Relaxed structures from a DFT study of a neutral Sb atom on As's site in clean GaAs(001)-c(4×4)β, strained by +3.0% in its plane

They can include metastable forms and reference structures, such as a clean host or a free molecule. Learned potentials proposed many of the starting structures, and made any amorphous part.

A slab (As61Ga48H12Sb), relaxed in r2SCAN+rVV10 with the first 28 atoms held:
122
Lattice="11.6343 0 0 0 11.6343 0 0 0 32.5" pbc="T T F"
H 3.525 0.616 6
H 9.342 0.616 6
H 5.201 2.292 6
H 11.018 2.292 6
H 0.616 3.525 6
H 6.433 3.525 6
H 3.525 6.433 6
H 9.342 6.433 6
H 5.201 8.109 6
H 11.018 8.109 6
H 0.616 9.342 6
H 6.433 9.342 6
As 4.363 1.454 6.968
As 10.18 1.454 6.968
As 1.454 4.363 6.968
As 7.271 4.363 6.968
As 4.363 7.271 6.968
As 10.18 7.271 6.968
As 1.454 10.18 6.968
As 7.271 10.18 6.968
Ga 0 0 8.35
Ga 5.817 0 8.35
Ga 2.909 2.909 8.35
Ga 8.726 2.909 8.35
Ga 0 5.817 8.35
Ga 5.817 5.817 8.35
Ga 2.909 8.726 8.35
Ga 8.726 8.726 8.35
As 1.462 1.416 9.722
As 7.279 1.415 9.725
As 4.324 4.37 9.728
As 10.141 4.371 9.72
As 1.462 7.232 9.725
As 7.279 7.233 9.72
As 4.324 10.188 9.72
As 10.141 10.188 9.728
Ga 5.781 2.87 11.075
Ga 11.597 2.873 11.066
Ga 2.832 5.744 11.133
Ga 8.651 5.743 11.122
Ga 5.78 8.689 11.063
Ga 11.6 8.688 11.075
Ga 2.835 11.559 11.124
Ga 8.651 11.562 11.133
As 4.321 7.231 12.449
As 10.129 7.22 12.449
As 4.316 1.4 12.452
As 10.136 1.416 12.451
As 1.382 4.298 12.496
As 7.213 4.303 12.494
As 1.398 10.118 12.497
As 7.202 10.111 12.493
Ga 2.858 2.842 13.839
Ga 5.76 5.776 13.841
Ga 8.676 8.66 13.841
Ga 11.579 11.595 13.84
Ga 8.686 2.859 13.852
Ga 11.561 5.768 13.851
Ga 2.874 8.67 13.852
Ga 5.752 11.577 13.851
As 1.405 1.399 15.227
As 7.222 1.397 15.201
As 4.305 4.312 15.194
As 1.403 7.216 15.202
As 7.22 7.214 15.229
As 10.124 10.131 15.194
As 10.12 4.316 15.253
As 4.31 10.126 15.253
Ga 5.755 2.849 16.558
Ga 11.591 2.851 16.616
Ga 2.844 5.749 16.566
Ga 8.655 5.772 16.631
Ga 5.778 8.66 16.624
Ga 11.589 8.687 16.56
Ga 2.846 11.586 16.623
Ga 8.681 11.584 16.568
As 4.308 1.434 17.969
As 10.132 1.371 17.967
As 1.432 4.306 17.975
As 7.183 4.275 17.964
As 4.277 7.185 17.958
As 10.155 7.251 17.957
As 1.368 10.13 17.973
As 7.249 10.154 17.964
Ga 8.668 2.83 19.314
Ga 5.675 5.678 19.333
Ga 11.599 5.771 19.313
Ga 2.832 8.666 19.314
Ga 8.753 8.75 19.337
Ga 5.769 11.602 19.313
Ga 2.856 2.854 19.402
Ga 11.585 11.588 19.4
As 7.211 7.211 20.484
As 10.178 4.257 20.621
As 4.255 10.18 20.621
As 7.223 1.393 20.736
As 1.394 7.222 20.736
As 1.405 1.405 20.759
As 4.269 4.27 20.89
As 10.168 10.168 20.877
Ga 8.664 5.759 21.772
Ga 5.761 8.665 21.771
Ga 11.578 2.864 22.142
Ga 2.863 11.577 22.143
Ga 8.778 0.163 22.216
Ga 5.671 2.625 22.211
Ga 2.624 5.671 22.211
Ga 0.164 8.779 22.215
As 7.317 4.384 23.274
As 9.992 7.162 23.261
As 4.384 7.318 23.272
As 7.163 9.992 23.261
As 4.267 1.238 23.711
As 10.213 1.534 23.71
As 1.238 4.267 23.712
As 1.534 10.212 23.712
As 8.238 8.237 24.716
As 9.107 3.495 24.758
As 10.907 5.369 24.758
As 3.495 9.106 24.758
As 5.368 10.906 24.757
Sb 6.294 6.296 24.868

A slab (As61Ga48H12Sb), relaxed in r2SCAN+rVV10 with the first 28 atoms held:
122
Lattice="11.6343 0 0 0 11.6343 0 0 0 32.5" pbc="T T F"
H 3.525 0.616 6
H 9.342 0.616 6
H 5.201 2.292 6
H 11.018 2.292 6
H 0.616 3.525 6
H 6.433 3.525 6
H 3.525 6.433 6
H 9.342 6.433 6
H 5.201 8.109 6
H 11.018 8.109 6
H 0.616 9.342 6
H 6.433 9.342 6
As 4.363 1.454 6.968
As 10.18 1.454 6.968
As 1.454 4.363 6.968
As 7.271 4.363 6.968
As 4.363 7.271 6.968
As 10.18 7.271 6.968
As 1.454 10.18 6.968
As 7.271 10.18 6.968
Ga 0 0 8.35
Ga 5.817 0 8.35
Ga 2.909 2.909 8.35
Ga 8.726 2.909 8.35
Ga 0 5.817 8.35
Ga 5.817 5.817 8.35
Ga 2.909 8.726 8.35
Ga 8.726 8.726 8.35
As 1.462 1.415 9.722
As 7.279 1.415 9.726
As 4.323 4.369 9.728
As 10.14 4.37 9.72
As 1.461 7.232 9.725
As 7.279 7.232 9.72
As 4.323 10.187 9.72
As 10.141 10.187 9.727
Ga 5.78 2.869 11.075
Ga 11.596 2.872 11.066
Ga 2.832 5.742 11.133
Ga 8.65 5.742 11.121
Ga 5.78 8.688 11.063
Ga 11.598 8.688 11.075
Ga 2.834 11.558 11.124
Ga 8.65 11.56 11.133
As 4.321 7.229 12.448
As 10.128 7.22 12.449
As 4.314 1.4 12.452
As 10.135 1.413 12.451
As 1.382 4.296 12.495
As 7.21 4.303 12.493
As 1.397 10.116 12.496
As 7.202 10.11 12.492
Ga 2.856 2.841 13.84
Ga 8.683 2.857 13.848
Ga 5.759 5.776 13.843
Ga 11.561 5.766 13.849
Ga 2.874 8.668 13.849
Ga 8.675 8.659 13.842
Ga 5.751 11.576 13.849
Ga 11.578 11.593 13.841
As 1.403 1.397 15.227
As 7.221 1.396 15.199
As 4.303 4.311 15.194
As 10.118 4.314 15.247
As 1.403 7.214 15.199
As 7.22 7.214 15.233
As 4.31 10.124 15.25
As 10.123 10.129 15.195
Ga 5.754 2.847 16.556
Ga 11.585 2.851 16.612
Ga 2.84 5.747 16.566
Ga 8.658 5.767 16.63
Ga 5.775 8.663 16.625
Ga 11.591 8.684 16.558
Ga 2.847 11.582 16.62
Ga 8.68 11.585 16.566
As 4.308 1.432 17.965
As 10.129 1.371 17.967
As 1.423 4.304 17.973
As 7.186 4.268 17.963
As 4.273 7.185 17.957
As 10.163 7.243 17.955
As 1.367 10.128 17.971
As 7.247 10.159 17.966
Ga 8.665 2.824 19.322
Ga 5.678 5.676 19.322
Ga 11.601 5.765 19.326
Ga 2.825 8.664 19.314
Ga 8.759 8.748 19.319
Ga 5.769 11.612 19.32
Ga 2.845 2.845 19.391
Ga 11.586 11.589 19.398
As 7.221 7.209 20.464
As 10.174 4.248 20.634
As 4.249 10.185 20.614
As 1.398 7.218 20.75
As 1.401 1.403 20.765
As 7.221 1.4 20.761
As 4.259 4.264 20.863
As 10.169 10.161 20.861
Ga 5.769 8.671 21.736
Ga 8.657 5.758 21.774
Ga 2.857 11.57 22.15
Ga 8.785 0.138 22.213
Ga 5.642 2.644 22.214
Ga 11.577 2.861 22.161
Ga 2.649 5.662 22.212
Ga 0.155 8.78 22.218
As 4.449 7.294 23.25
As 7.215 4.483 23.277
As 9.975 7.169 23.262
As 7.157 9.976 23.253
As 4.257 1.233 23.719
As 10.259 1.45 23.703
As 1.249 4.275 23.714
As 1.557 10.178 23.722
As 6.282 6.341 24.68
As 8.117 8.132 24.677
As 3.535 9.069 24.75
As 11.013 5.483 24.796
As 5.373 10.898 24.751
Sb 9.08 3.493 24.942

A slab (As61Ga48H12Sb), relaxed in r2SCAN+rVV10 with the first 28 atoms held:
122
Lattice="11.6343 0 0 0 11.6343 0 0 0 32.5" pbc="T T F"
H 3.525 0.616 6
H 9.342 0.616 6
H 5.201 2.292 6
H 11.018 2.292 6
H 0.616 3.525 6
H 6.433 3.525 6
H 3.525 6.433 6
H 9.342 6.433 6
H 5.201 8.109 6
H 11.018 8.109 6
H 0.616 9.342 6
H 6.433 9.342 6
As 4.363 1.454 6.968
As 10.18 1.454 6.968
As 1.454 4.363 6.968
As 7.271 4.363 6.968
As 4.363 7.271 6.968
As 10.18 7.271 6.968
As 1.454 10.18 6.968
As 7.271 10.18 6.968
Ga 0 0 8.35
Ga 5.817 0 8.35
Ga 2.909 2.909 8.35
Ga 8.726 2.909 8.35
Ga 0 5.817 8.35
Ga 5.817 5.817 8.35
Ga 2.909 8.726 8.35
Ga 8.726 8.726 8.35
As 1.462 1.416 9.722
As 7.279 1.415 9.726
As 4.323 4.37 9.728
As 10.141 4.371 9.72
As 1.462 7.232 9.726
As 7.279 7.233 9.72
As 4.324 10.188 9.72
As 10.141 10.188 9.728
Ga 5.78 2.869 11.075
Ga 11.597 2.873 11.066
Ga 2.833 5.743 11.134
Ga 8.652 5.744 11.121
Ga 5.781 8.689 11.064
Ga 11.599 8.688 11.075
Ga 2.835 11.558 11.123
Ga 8.651 11.562 11.134
As 4.322 7.23 12.449
As 10.129 7.221 12.45
As 4.314 1.4 12.452
As 10.136 1.416 12.452
As 1.383 4.297 12.497
As 7.212 4.304 12.491
As 1.398 10.117 12.496
As 7.202 10.111 12.494
Ga 2.856 2.84 13.841
Ga 8.684 2.86 13.849
Ga 5.762 5.776 13.841
Ga 8.676 8.661 13.843
Ga 11.579 11.595 13.84
Ga 11.562 5.768 13.851
Ga 2.875 8.669 13.85
Ga 5.75 11.576 13.851
As 1.402 1.397 15.229
As 7.221 1.399 15.198
As 4.307 4.31 15.192
As 1.405 7.216 15.201
As 7.222 7.213 15.232
As 10.125 10.132 15.195
As 10.119 4.317 15.251
As 4.309 10.124 15.253
Ga 5.755 2.849 16.558
Ga 11.584 2.85 16.614
Ga 2.846 5.747 16.563
Ga 8.66 5.774 16.635
Ga 5.776 8.658 16.624
Ga 11.592 8.687 16.56
Ga 2.845 11.583 16.624
Ga 8.679 11.589 16.564
As 4.308 1.432 17.967
As 10.123 1.373 17.973
As 1.43 4.303 17.965
As 7.186 4.274 17.965
As 4.276 7.181 17.961
As 10.165 7.251 17.963
As 1.366 10.129 17.977
As 7.247 10.158 17.957
Ga 8.662 2.834 19.327
Ga 5.681 5.675 19.334
Ga 11.616 5.769 19.316
Ga 2.829 8.66 19.315
Ga 8.758 8.763 19.326
Ga 5.769 11.6 19.312
Ga 2.844 2.847 19.391
Ga 11.579 11.589 19.401
As 7.222 7.223 20.469
As 10.189 4.26 20.624
As 4.252 10.176 20.617
As 1.399 1.402 20.76
As 7.21 1.392 20.751
As 1.406 7.217 20.753
As 4.26 4.256 20.875
As 10.165 10.173 20.881
Ga 8.701 5.8 21.756
Ga 5.774 8.676 21.76
Ga 2.831 11.544 22.139
Ga 8.785 0.176 22.231
Ga 5.581 2.558 22.206
Ga 11.586 2.87 22.152
Ga 2.656 5.664 22.223
Ga 0.15 8.77 22.221
As 9.992 7.178 23.282
As 4.453 7.309 23.284
As 7.15 10.007 23.267
Sb 7.257 4.41 23.411
As 4.201 1.201 23.721
As 10.252 1.52 23.729
As 1.263 4.266 23.717
As 1.529 10.176 23.718
As 8.149 8.2 24.702
As 10.971 5.405 24.783
As 6.262 6.49 24.817
As 3.5 9.073 24.758
As 5.344 10.896 24.764
As 9.259 3.481 24.91

A slab (As61Ga48H12Sb), relaxed in r2SCAN+rVV10 with the first 28 atoms held:
122
Lattice="11.6343 0 0 0 11.6343 0 0 0 32.5" pbc="T T F"
H 3.525 0.616 6
H 9.342 0.616 6
H 5.201 2.292 6
H 11.018 2.292 6
H 0.616 3.525 6
H 6.433 3.525 6
H 3.525 6.433 6
H 9.342 6.433 6
H 5.201 8.109 6
H 11.018 8.109 6
H 0.616 9.342 6
H 6.433 9.342 6
As 4.363 1.454 6.968
As 10.18 1.454 6.968
As 1.454 4.363 6.968
As 7.271 4.363 6.968
As 4.363 7.271 6.968
As 10.18 7.271 6.968
As 1.454 10.18 6.968
As 7.271 10.18 6.968
Ga 0 0 8.35
Ga 5.817 0 8.35
Ga 2.909 2.909 8.35
Ga 8.726 2.909 8.35
Ga 0 5.817 8.35
Ga 5.817 5.817 8.35
Ga 2.909 8.726 8.35
Ga 8.726 8.726 8.35
As 1.462 1.415 9.722
As 7.279 1.415 9.726
As 4.324 4.37 9.728
As 10.141 4.371 9.72
As 1.462 7.232 9.726
As 7.279 7.233 9.72
As 4.324 10.188 9.72
As 10.141 10.188 9.728
Ga 5.781 2.871 11.075
Ga 11.596 2.873 11.066
Ga 2.833 5.743 11.133
Ga 8.651 5.743 11.121
Ga 5.781 8.689 11.063
Ga 11.599 8.688 11.075
Ga 2.834 11.558 11.124
Ga 8.651 11.562 11.133
As 4.322 7.23 12.449
As 10.129 7.22 12.449
As 4.315 1.401 12.45
As 10.135 1.416 12.452
As 1.382 4.297 12.496
As 7.213 4.304 12.493
As 1.398 10.116 12.497
As 7.202 10.111 12.494
Ga 2.857 2.841 13.839
Ga 5.762 5.777 13.843
Ga 8.676 8.66 13.842
Ga 5.75 11.578 13.849
Ga 11.578 11.594 13.84
Ga 8.685 2.86 13.851
Ga 11.561 5.767 13.85
Ga 2.875 8.668 13.851
As 1.405 1.396 15.226
As 7.219 1.399 15.198
As 4.306 4.312 15.194
As 1.404 7.213 15.201
As 7.221 7.216 15.234
As 10.123 10.13 15.195
As 10.121 4.316 15.253
As 4.309 10.127 15.25
Ga 5.753 2.848 16.559
Ga 11.591 2.849 16.614
Ga 2.845 5.747 16.567
Ga 8.658 5.772 16.633
Ga 5.778 8.668 16.624
Ga 11.592 8.686 16.559
Ga 2.844 11.581 16.623
Ga 8.677 11.586 16.564
As 4.306 1.428 17.968
As 10.129 1.367 17.962
As 1.438 4.295 17.974
As 7.184 4.272 17.963
As 4.273 7.195 17.954
As 10.163 7.251 17.958
As 1.366 10.128 17.978
As 7.244 10.167 17.969
Ga 8.667 2.821 19.312
Ga 5.674 5.686 19.316
Ga 11.614 5.766 19.307
Ga 2.832 8.67 19.324
Ga 8.759 8.762 19.325
Ga 5.763 11.612 19.329
Ga 2.853 2.834 19.408
Ga 11.576 11.584 19.4
As 7.216 7.224 20.457
As 10.186 4.251 20.605
As 4.248 10.188 20.642
As 1.403 7.212 20.743
As 1.392 1.386 20.772
As 7.216 1.408 20.754
As 4.274 4.271 20.862
As 10.165 10.166 20.887
Ga 8.687 5.782 21.729
Ga 5.767 8.666 21.76
Ga 11.567 2.862 22.142
Ga 8.772 0.166 22.226
Ga 5.707 2.708 22.23
Ga 2.645 5.648 22.206
Ga 0.154 8.753 22.221
Ga 2.817 11.542 22.18
As 7.316 4.482 23.248
As 9.99 7.145 23.259
As 4.47 7.243 23.253
As 7.159 9.955 23.29
As 10.176 1.568 23.722
As 1.243 4.252 23.708
As 1.552 10.109 23.74
Sb 4.226 1.306 23.947
As 6.328 6.296 24.675
As 8.144 8.102 24.677
As 9.071 3.542 24.756
As 10.912 5.366 24.753
As 3.513 8.964 24.777
As 5.412 10.703 24.889

A slab (As61Ga48H12Sb), relaxed in r2SCAN+rVV10 with the first 28 atoms held:
122
Lattice="11.6343 0 0 0 11.6343 0 0 0 32.5" pbc="T T F"
H 3.525 0.616 6
H 9.342 0.616 6
H 5.201 2.292 6
H 11.018 2.292 6
H 0.616 3.525 6
H 6.433 3.525 6
H 3.525 6.433 6
H 9.342 6.433 6
H 5.201 8.109 6
H 11.018 8.109 6
H 0.616 9.342 6
H 6.433 9.342 6
As 4.363 1.454 6.968
As 10.18 1.454 6.968
As 1.454 4.363 6.968
As 7.271 4.363 6.968
As 4.363 7.271 6.968
As 10.18 7.271 6.968
As 1.454 10.18 6.968
As 7.271 10.18 6.968
Ga 0 0 8.35
Ga 5.817 0 8.35
Ga 2.909 2.909 8.35
Ga 8.726 2.909 8.35
Ga 0 5.817 8.35
Ga 5.817 5.817 8.35
Ga 2.909 8.726 8.35
Ga 8.726 8.726 8.35
As 1.462 1.415 9.721
As 7.279 1.415 9.727
As 4.323 4.369 9.729
As 10.141 4.371 9.72
As 1.462 7.232 9.727
As 7.279 7.232 9.716
As 4.324 10.187 9.72
As 10.142 10.188 9.729
Ga 5.78 2.869 11.078
Ga 11.597 2.872 11.065
Ga 2.832 5.742 11.136
Ga 8.649 5.744 11.118
Ga 5.782 8.687 11.06
Ga 11.6 8.689 11.078
Ga 2.834 11.559 11.123
Ga 8.651 11.562 11.136
As 4.326 7.229 12.447
As 10.124 7.221 12.447
As 4.313 1.398 12.453
As 10.137 1.417 12.453
As 1.38 4.295 12.498
As 7.212 4.308 12.492
As 1.4 10.119 12.498
As 7.203 10.106 12.491
Ga 2.855 2.839 13.843
Ga 8.686 2.867 13.847
Ga 5.76 5.776 13.846
Ga 11.553 5.765 13.847
Ga 2.883 8.67 13.847
Ga 8.676 8.66 13.846
Ga 5.75 11.569 13.847
Ga 11.581 11.596 13.843
As 1.404 1.397 15.236
As 7.221 1.397 15.179
As 4.304 4.31 15.196
As 1.404 7.214 15.179
As 7.221 7.215 15.24
As 10.126 10.132 15.196
As 10.118 4.318 15.262
As 4.312 10.123 15.262
Ga 5.755 2.832 16.545
Ga 11.608 8.685 16.546
Ga 11.587 2.852 16.626
Ga 2.827 5.749 16.553
Ga 8.653 5.775 16.646
Ga 5.781 8.658 16.639
Ga 2.847 11.582 16.633
Ga 8.679 11.602 16.553
As 4.307 1.434 17.977
As 10.13 1.367 17.977
As 7.175 4.247 17.957
As 1.432 4.304 17.983
As 4.25 7.177 17.951
As 10.186 7.258 17.95
As 1.366 10.127 17.983
As 7.257 10.184 17.957
Ga 8.662 2.819 19.331
Ga 5.589 5.591 19.294
Ga 11.612 5.774 19.331
Ga 2.822 8.659 19.331
Ga 8.845 8.842 19.293
Ga 5.772 11.614 19.331
Ga 2.84 2.837 19.419
Ga 11.593 11.596 19.419
Sb 7.217 7.216 20.489
As 10.218 4.216 20.628
As 4.215 10.218 20.628
As 1.4 1.399 20.792
As 7.217 1.399 20.774
As 1.4 7.216 20.774
As 4.238 4.238 20.915
As 10.195 10.195 20.915
Ga 8.755 5.677 21.849
Ga 5.679 8.756 21.847
Ga 11.583 2.851 22.182
Ga 2.851 11.581 22.183
Ga 8.77 0.168 22.258
Ga 5.663 2.63 22.258
Ga 2.631 5.662 22.259
Ga 0.169 8.771 22.258
As 7.296 4.428 23.335
As 10.005 7.136 23.334
As 4.429 7.296 23.332
As 7.137 10.005 23.335
As 4.251 1.241 23.758
As 10.183 1.558 23.758
As 1.242 4.25 23.759
As 1.558 10.182 23.76
As 6.315 6.315 24.709
As 8.118 8.117 24.709
As 9.086 3.514 24.839
As 10.919 5.348 24.839
As 3.515 9.084 24.839
As 5.348 10.919 24.839

A slab (As61Ga48H12Sb), relaxed in r2SCAN+rVV10 with the first 28 atoms held:
122
Lattice="11.6343 0 0 0 11.6343 0 0 0 32.5" pbc="T T F"
H 3.525 0.616 6
H 9.342 0.616 6
H 5.201 2.292 6
H 11.018 2.292 6
H 0.616 3.525 6
H 6.433 3.525 6
H 3.525 6.433 6
H 9.342 6.433 6
H 5.201 8.109 6
H 11.018 8.109 6
H 0.616 9.342 6
H 6.433 9.342 6
As 4.363 1.454 6.968
As 10.18 1.454 6.968
As 1.454 4.363 6.968
As 7.271 4.363 6.968
As 4.363 7.271 6.968
As 10.18 7.271 6.968
As 1.454 10.18 6.968
As 7.271 10.18 6.968
Ga 0 0 8.35
Ga 5.817 0 8.35
Ga 2.909 2.909 8.35
Ga 8.726 2.909 8.35
Ga 0 5.817 8.35
Ga 5.817 5.817 8.35
Ga 2.909 8.726 8.35
Ga 8.726 8.726 8.35
As 1.462 1.415 9.723
As 7.279 1.415 9.726
As 4.323 4.37 9.725
As 10.141 4.371 9.721
As 1.462 7.232 9.726
As 7.279 7.233 9.72
As 4.324 10.188 9.721
As 10.141 10.188 9.727
Ga 5.779 2.871 11.073
Ga 11.596 2.873 11.067
Ga 2.834 5.741 11.131
Ga 8.651 5.743 11.123
Ga 5.781 8.689 11.065
Ga 11.599 8.689 11.075
Ga 2.835 11.558 11.125
Ga 8.651 11.561 11.132
As 4.322 7.227 12.447
As 10.13 7.222 12.45
As 4.315 1.403 12.451
As 10.134 1.414 12.453
As 1.386 4.297 12.495
As 7.209 4.304 12.492
As 1.397 10.116 12.497
As 7.204 10.112 12.494
Ga 2.856 2.84 13.843
Ga 8.679 2.858 13.847
Ga 5.761 5.777 13.845
Ga 11.567 5.769 13.847
Ga 2.874 8.663 13.847
Ga 8.677 8.661 13.845
Ga 5.753 11.582 13.847
Ga 11.578 11.594 13.842
As 1.402 1.396 15.231
As 7.22 1.398 15.206
As 4.305 4.311 15.198
As 10.12 4.316 15.236
As 1.404 7.214 15.206
As 7.222 7.216 15.235
As 4.31 10.126 15.236
As 10.124 10.131 15.201
Ga 5.751 2.849 16.565
Ga 11.574 2.852 16.607
Ga 2.844 5.745 16.572
Ga 8.672 5.771 16.623
Ga 5.777 8.677 16.616
Ga 11.592 8.687 16.568
Ga 2.846 11.569 16.614
Ga 8.681 11.587 16.576
As 4.276 7.208 17.946
As 4.302 1.411 17.959
As 10.132 1.369 17.98
As 1.409 4.3 17.966
As 7.206 4.274 17.952
As 10.162 7.251 17.966
As 1.367 10.13 17.986
As 7.249 10.16 17.973
Ga 8.67 2.828 19.332
Ga 5.743 5.746 19.279
Ga 11.601 5.769 19.331
Ga 2.83 8.667 19.331
Ga 8.766 8.764 19.345
Ga 5.767 11.603 19.331
Ga 2.782 2.78 19.359
Ga 11.581 11.583 19.426
As 7.24 7.239 20.494
As 10.18 4.254 20.638
As 4.253 10.18 20.639
As 1.383 1.382 20.81
As 7.242 1.374 20.767
As 1.375 7.241 20.767
Sb 4.267 4.268 20.942
As 10.169 10.169 20.899
Ga 8.665 5.758 21.782
Ga 5.758 8.666 21.781
Ga 8.792 0.152 22.244
Ga 11.564 2.88 22.188
Ga 0.153 8.792 22.243
Ga 2.878 11.562 22.189
Ga 5.745 2.546 22.337
Ga 2.545 5.745 22.338
As 7.297 4.44 23.315
As 9.967 7.156 23.293
As 4.44 7.297 23.314
As 7.156 9.967 23.294
As 4.292 1.186 23.793
As 10.172 1.571 23.756
As 1.185 4.292 23.794
As 1.571 10.171 23.758
As 6.302 6.303 24.714
As 8.113 8.113 24.703
As 9.063 3.538 24.822
As 10.858 5.393 24.828
As 3.538 9.063 24.822
As 5.393 10.858 24.828

A slab (As61Ga48H12Sb), relaxed in r2SCAN+rVV10 with the first 28 atoms held:
122
Lattice="11.6343 0 0 0 11.6343 0 0 0 32.5" pbc="T T F"
H 3.525 0.616 6
H 9.342 0.616 6
H 5.201 2.292 6
H 11.018 2.292 6
H 0.616 3.525 6
H 6.433 3.525 6
H 3.525 6.433 6
H 9.342 6.433 6
H 5.201 8.109 6
H 11.018 8.109 6
H 0.616 9.342 6
H 6.433 9.342 6
As 4.363 1.454 6.968
As 10.18 1.454 6.968
As 1.454 4.363 6.968
As 7.271 4.363 6.968
As 4.363 7.271 6.968
As 10.18 7.271 6.968
As 1.454 10.18 6.968
As 7.271 10.18 6.968
Ga 0 0 8.35
Ga 5.817 0 8.35
Ga 2.909 2.909 8.35
Ga 8.726 2.909 8.35
Ga 0 5.817 8.35
Ga 5.817 5.817 8.35
Ga 2.909 8.726 8.35
Ga 8.726 8.726 8.35
As 1.461 1.416 9.723
As 7.279 1.415 9.726
As 4.323 4.37 9.73
As 10.141 4.371 9.716
As 1.462 7.232 9.726
As 7.279 7.233 9.72
As 4.324 10.188 9.719
As 10.141 10.188 9.729
Ga 5.781 2.869 11.077
Ga 11.594 2.875 11.064
Ga 2.833 5.744 11.135
Ga 8.653 5.741 11.117
Ga 5.78 8.69 11.063
Ga 11.6 8.688 11.077
Ga 2.836 11.558 11.122
Ga 8.65 11.561 11.135
As 10.129 7.216 12.447
As 4.314 1.398 12.452
As 10.134 1.42 12.451
As 1.378 4.298 12.496
As 7.216 4.303 12.491
As 4.323 7.232 12.45
As 1.4 10.119 12.497
As 7.2 10.109 12.495
Ga 2.851 2.839 13.836
Ga 5.768 5.778 13.838
Ga 8.674 8.652 13.837
Ga 11.581 11.601 13.836
Ga 8.683 2.859 13.855
Ga 11.561 5.769 13.855
Ga 2.875 8.671 13.854
Ga 5.749 11.576 13.854
As 1.402 1.399 15.234
As 7.217 1.397 15.204
As 4.307 4.31 15.174
As 1.404 7.218 15.204
As 7.223 7.212 15.239
As 10.125 10.128 15.174
As 10.119 4.316 15.258
As 4.309 10.126 15.261
Ga 5.737 2.85 16.552
Ga 11.586 2.853 16.625
Ga 2.859 5.745 16.551
Ga 8.66 5.769 16.644
Ga 5.778 8.661 16.633
Ga 11.589 8.702 16.552
Ga 2.843 11.585 16.634
Ga 8.683 11.569 16.551
As 10.124 1.346 17.956
As 4.301 1.436 17.982
As 1.454 4.309 17.963
As 7.163 4.267 17.959
As 4.272 7.183 17.961
As 10.167 7.27 17.952
As 1.364 10.132 17.988
As 7.25 10.162 17.968
Ga 8.595 2.752 19.28
Ga 5.667 5.674 19.339
Ga 0.045 5.84 19.28
Ga 2.835 8.669 19.326
Ga 8.762 8.764 19.339
Ga 5.761 11.6 19.326
Ga 2.846 2.852 19.423
Ga 11.579 11.59 19.423
As 7.187 7.246 20.467
As 4.257 10.176 20.624
Sb 10.212 4.222 20.683
As 1.422 1.377 20.803
As 7.193 1.374 20.776
As 1.425 7.24 20.776
As 4.26 4.269 20.903
As 10.165 10.173 20.903
Ga 8.584 5.848 21.831
Ga 5.756 8.679 21.777
Ga 5.651 2.644 22.247
Ga 0.156 8.783 22.247
Ga 2.884 11.548 22.16
Ga 8.778 0.164 22.255
Ga 0.036 2.765 22.324
Ga 2.635 5.655 22.256
As 7.242 4.484 23.323
As 9.949 7.19 23.322
As 4.451 7.288 23.296
As 7.145 9.983 23.297
As 4.251 1.232 23.74
As 1.566 10.182 23.741
As 10.143 1.526 23.834
As 1.273 4.29 23.835
As 6.28 6.344 24.748
As 8.09 8.153 24.748
As 9.048 3.556 24.796
As 10.877 5.386 24.796
As 3.529 9.069 24.789
As 5.363 10.905 24.789
